AlTi3Mg2S8 in R-3m, No. 166, neutral aluminum-on-titanium antisite defect (AlTi), 28-atom supercell, referenced to the pure elements
functional: HSE06
remark: doubtful: it includes the strain energy of another functional's geometry
defect formation enthalpy ΔH_f: 1.05 eV

ZnCu2Zr in Fm-3m, No. 225, neutral zirconium vacancy (VZr), 32-atom supercell, referenced to the pure elements
functional: PET-OMat-S (machine-learned potential)
defect formation enthalpy ΔH_f: 1.77 eV

PtRh2Y5 in Fmmm, No. 69, neutral platinum vacancy (VPt), 32-atom supercell, referenced to the pure elements
functional: OFR2
remark: doubtful: it includes the strain energy of another functional's geometry
defect formation enthalpy ΔH_f: 3.47 eV

Al4AgPd3Y2 in P-4m2, No. 115, neutral aluminum vacancy (VAl) (site 2 of 3), 30-atom supercell, referenced to the pure elements
functional: LAK
remark: doubtful: it includes the strain energy of another functional's geometry
defect formation enthalpy ΔH_f: 1.36 eV

GaAgSc2 in Fm-3m, No. 225, neutral gallium-on-silver antisite defect (GaAg), 32-atom supercell, referenced to the pure elements
functional: r2SCAN
defect formation enthalpy ΔH_f: -0.54 eV

Al2Ta3ZrC2 in P3m1, No. 156, neutral zirconium vacancy (VZr), 32-atom supercell, referenced to the pure elements
functional: PBEsol
defect formation enthalpy ΔH_f: 4.57 eV

GaCaLiF6 in P312, No. 149, neutral fluorine vacancy (VF), 27-atom supercell, referenced to the pure elements
functional: HSE06
defect formation enthalpy ΔH_f: 5.98 eV

La2YGaN in P4/mmm, neutral Y interstitial, 30-atom cell, from the pure elements
functional: PBEsol
remark: doubtful: the cell's symmetry or starting geometry may have kept it from a lower structure
defect formation enthalpy ΔH_f: 3.19 eV

NbTiCN in P4mm, No. 99, neutral titanium vacancy (VTi) (next to 5 C and 1 N), 32-atom supercell, referenced to the pure elements
functional: OFR2
remark: doubtful: it includes the strain energy of another functional's geometry
defect formation enthalpy ΔH_f: 4.74 eV

NbTi4CN4 in I4/mmm, No. 139, neutral titanium vacancy (VTi) (next to 6 N), 50-atom supercell, referenced to the pure elements
functional: MACE-MPA-0 (machine-learned potential)
defect formation enthalpy ΔH_f: 3.28 eV

LuNa3Cl6 in R-3, No. 148, neutral lutetium-on-sodium antisite defect (LuNa) (site 1 of 2), 30-atom supercell, referenced to the pure elements
functional: SevenNet-l3i5 (machine-learned potential)
defect formation enthalpy ΔH_f: 1.75 eV

Ba3InS4Cl in I4/mcm, neutral In vacancy, 36-atom cell, from the pure elements
functional: LDA
remark: doubtful: it includes the strain energy of another functional's geometry
defect formation enthalpy ΔH_f: 4.64 eV

Pd9Zr2Y in P4/mmm, No. 123, neutral zirconium-on-palladium antisite defect (ZrPd) (site 1 of 4), 24-atom supercell, referenced to the pure elements
functional: r²SCAN+rVV10+SOC
defect formation enthalpy ΔH_f: 3.41 eV

VZr6Sb2 in P31m, No. 157, neutral zirconium vacancy (Vac_Zr) (11-fold site), 27-atom supercell, referenced to the pure elements
functional: MS1
remark: doubtful: it includes the strain energy of another functional's geometry
defect formation enthalpy ΔH_f: 2.95 eV

CoRh5Mg2B2 in P4/mbm, No. 127, neutral boron-on-rhodium antisite defect (BRh) (14-fold site), 40-atom supercell, referenced to the pure elements
functional: optPBE-vdW
remark: doubtful: it includes the strain energy of another functional's geometry
defect formation enthalpy ΔH_f: 1.84 eV

BaThP2O8 in C2/c, neutral O vacancy (site 3 of 4), 48-atom cell, from the pure elements
functional: HSE06
defect formation enthalpy ΔH_f: 4.91 eV

HgTl2SiSe4 in I-42m, No. 121, neutral silicon vacancy (VSi), 32-atom supercell, referenced to the pure elements
functional: SOGGA
defect formation enthalpy ΔH_f: 3.42 eV

Mo2WTaN4 in C2, No. 5, neutral nitrogen vacancy (VN) (next to 3 Mo, 1 Ta and 2 W), 24-atom supercell, referenced to the pure elements
functional: PET-OMat-S (machine-learned potential)
defect formation enthalpy ΔH_f: 1.15 eV

ordered Ba0.25Sr0.5Ca0.25Se in P2/m, No. 10, neutral calcium-on-barium antisite defect (CaBa), 32-atom supercell, referenced to the pure elements
functional: GAM
remark: doubtful: it includes the strain energy of another functional's geometry
defect formation enthalpy ΔH_f: -0.03 eV

ordered Hf0.5Zr0.5SnS4 in P2/m, No. 10, neutral copper interstitial defect (Cu_i), 24-atom supercell, referenced to the pure elements
functional: r²SCAN+D3(BJ)
defect formation enthalpy ΔH_f: -0.41 eV

CoCrP2 in Pmc21, neutral Co vacancy, 32-atom cell, from the pure elements
functional: MACE-MPA-0 (machine-learned potential)
defect formation enthalpy ΔH_f: 1.56 eV

AgCsBr2Cl in I4/mmm, No. 139, neutral bromine-on-chlorine antisite defect (BrCl), 30-atom supercell, referenced to the pure elements
functional: SevenNet-l3i5 (machine-learned potential)
defect formation enthalpy ΔH_f: 0.20 eV

Sn2ZrSe6, neutral zirconium-on-tin antisite defect (ZrSn) in a sheet, 36-atom supercell, referenced to the pure elements
functional: LDA
remark: doubtful: it includes the strain energy of another functional's geometry
defect formation enthalpy ΔH_f: -3.26 eV

HfZrN2O in I4mm, neutral H interstitial, 25-atom cell, from the pure elements
functional: HSE06
remark: doubtful: it includes the strain energy of another functional's geometry
defect formation enthalpy ΔH_f: 1.90 eV

HfTa3Si2 in Fmm2, neutral Hf-on-Ta antisite (next to 4 Hf, 4 Si and 7 Ta), 36-atom cell, from the pure elements
functional: LDA
remark: doubtful: it includes the strain energy of another functional's geometry
defect formation enthalpy ΔH_f: -0.48 eV

V5W11 in P4/mmm, neutral W vacancy (site 4 of 4), 32-atom cell, V-rich
functional: PBEsol
defect formation enthalpy ΔH_f: 4.11 eV

cobalt trichloride (CoCl3), neutral chlorine vacancy (VCl) in a sheet, Cl-rich case, periodic cell with 32 atoms
functional: r2SCAN
defect formation enthalpy ΔH_f: 3.87 eV

SrLa2P2N6 in P-1, neutral La vacancy, 33-atom cell, from the pure elements
functional: SG4
remark: doubtful: it includes the strain energy of another functional's geometry
defect formation enthalpy ΔH_f: 6.58 eV

AlKRbF5 in Pmmm, No. 47, neutral rubidium self-interstitial (Rb_i), 32-atom supercell, referenced to the pure elements
functional: HSE06
remark: doubtful: it includes the strain energy of another functional's geometry
defect formation enthalpy ΔH_f: 1.84 eV

BaCa3Al8 in R3m, neutral Ba-on-Ca antisite (next to 12 Al, 3 Ba and 1 Ca), 48-atom cell, from the pure elements
functional: r²SCAN+SOC
defect formation enthalpy ΔH_f: 0.33 eV

HfSc2Mg in P4/mmm, No. 123, neutral magnesium-on-scandium antisite defect (MgSc), 48-atom supercell, referenced to the pure elements
functional: optB88-vdW
remark: doubtful: it includes the strain energy of another functional's geometry
defect formation enthalpy ΔH_f: 0.12 eV

Ga2RuHf6 in P-62m, No. 189, neutral gallium vacancy (VGa), 27-atom supercell, referenced to the pure elements
functional: HSE06
remark: doubtful: it includes the strain energy of another functional's geometry
defect formation enthalpy ΔH_f: 3.44 eV